Simulation summary

Task: estimate the r2SCAN result for CaTc$_4$Al$_8$ in I4/mmm, #139.
Answer: net spin moment 0.00 μB/atom

Task: estimate the BEEF-vdW result for HfCoGa$_5$ in P4/mmm, #123.
Answer: net spin moment 0.00 μB/atom

Q: What does r2SCAN give for BaBr$_2$·2H$_2$O in C2/c, #15?
A: The net spin moment is 0.00 μB/atom.

Q: What does r2SCAN+rVV10 give for YHfPt$_2$ in Pmmn, #59?
A: The net spin moment is 0.00 μB/atom.

Task: estimate the r2SCAN result for RhAl$_3$ in P6$_3$/mmc, #194.
Answer: net spin moment 0.00 μB/atom

Q: What does r2SCAN+rVV10 give for Tl$_2$Cu$_2$SiO$_4$ in C2/c, #15?
A: The net spin moment is 0.00 μB/atom.

Q: What does r2SCAN+rVV10 give for NiTiNbSe$_6$ in R3m, #160?
A: The net spin moment is 0.00 μB/atom.

Task: estimate the HSE06+D3 result for monoclinic GaTe in C2/m, #12.
Answer: net spin moment 0.00 μB/atom

Task: estimate the HSE06+D3 result for Tl2Cu2GeS4 in P2/c.
Answer: net spin moment 0.00 μB/atom

Task: estimate the r2SCAN result for Nb4BeAs in P4/mcc.
Answer: net spin moment 0.00 μB/atom

Task: estimate the r2SCAN result for InSbO$_4$ in I4$_1$md, #109.
Answer: net spin moment 0.00 μB/atom

Q: What does r2SCAN give for B27-TiB?
A: The net spin moment is 0.00 μB/atom.